Simulation summary

Task: estimate the mBEEF result for CaLa$_2$YIn$_8$ [R3m, no. 160] (remark: doubtful: it includes the strain energy of another functional's geometry).
Answer: mixing energy relative to CaY$_3$In$_8$ and CaLa$_3$In$_8$ in the R3m structure 7.972 meV atom⁻¹